## tetragonal Ga<sub>2</sub>Al<sub>2</sub>B<sub>3</sub>As<sub>7</sub> [I-4m2], +1.2% uniaxial strain parallel to [100]
PBEsol results
hole eff. mass (directional harmonic avg.): 0.192 mₑ
strain energy: 1.241 meV per atom
applied uniaxial stress (σ > 0 for tension): 1.784 GPa

## triclinic MgP<sub>2</sub>W<sub>2</sub>O<sub>10</sub> [P1]
PET-OMat-S (machine-learned potential) results
Voigt–Reuss–Hill shear modulus: 44.51 GPa
VRH Young's modulus: 113.0 GPa

## CuAu-I-type Ga<sub>2</sub>SbAs, biaxial ε<sub>∥</sub> = -1.6%, (110) plane
LDA results
strain energy: 4.086 meV per atom
mean in-plane stress σ<sub>∥</sub> (positive = tensile): -1.700 GPa

## BaCaNb2O6 [P4/mmm]
MACE-MPA-0 (machine-learned potential) results
remark: without LO-TO splitting
highest Γ-point phonon frequency: 620 cm^-1